| Compound | Space group | Case | Functional | Result |
|---|---|---|---|---|
| RbAgCdSe2 | I-4m2 | - | DFT-HSE06 | m$_{e}$* 0.19 mₑ |
| PdPtSe4 | Pca21 | 2 + 2 superlattice | PET-OMAD-S (machine-learned potential) | VRH shear modulus G 18.88 GPa; polycrystalline Young's modulus (Hill) 53.35 GPa; Poisson's ratio from the Hill-averaged bulk and shear moduli 0.413; longitudinal sound velocity v$_{l}$ (polycrystalline) 3.788 km s⁻¹; polycrystalline shear wave velocity 1.461 km s⁻¹; Debye characteristic temperature from elastic data 183.8 K |